{"compound": "orthorhombic MgBaF₄", "space_group": "Cmcm", "system": "+1% uniaxial strain parallel to [010]", "method": "DFT (PBEsol)", "remark": "doubtful: two programs disagree under PBEsol", "hole mass (harmonic mean over directions) [m_e]": 4.865}
{"compound": "TePCl", "space_group": "P3m1", "method": "rev-vdW-DF2", "hole mass (harmonic mean over directions) [m_e]": 0.759, "shear modulus (Hill average) [GPa]": 22.20, "Young's modulus (Hill average) [GPa]": 55.15, "elastic constant C11 [GPa]": 91.39, "elastic constant C12 [GPa]": 21.55}
{"compound": "CO2", "space_group": "Pa-3", "system": "at 1.5 GPa", "method": "HSE06+D3", "remark": "doubtful", "hole mass (harmonic mean over directions) [m_e]": 4.030}
{"compound": "rhombohedral SnCaC₂O₆", "space_group": "R-3", "system": "ε_biax = +1.5% in the (0001) plane", "method": "MGGAC", "hole mass (harmonic mean over directions) [m_e]": 2.950}
{"compound": "rhombohedral NiPtHf₂Si₂", "space_group": "R3m", "method": "DFT (PBEsol)", "hole mass (harmonic mean over directions) [m_e]": 0.712}
{"compound": "trigonal GaAgS₂", "space_group": "P3m1", "system": "+1.5% uniaxial strain parallel to [11-20]", "method": "SCAN+rVV10", "remark": "doubtful", "hole mass (harmonic mean over directions) [m_e]": 0.573}
{"compound": "rhombohedral Al₂Ga₃InN₆", "space_group": "R3", "system": "ε_biax = -1% in the (11-20) plane", "method": "DFT (PBEsol)", "hole mass (harmonic mean over directions) [m_e]": 0.543, "energy relative to the unstrained cell [meV/atom]": 2.720, "mean in-plane stress, positive in tension [GPa]": -3.634}
{"compound": "orthorhombic Hg₂Cd₃S₅", "space_group": "Imm2", "system": "ε_biax = -0.75% in the (001) plane", "method": "DFT (PBEsol)", "remark": "doubtful: the gap is so narrow that the bands may be inverted", "hole mass (harmonic mean over directions) [m_e]": 0.116}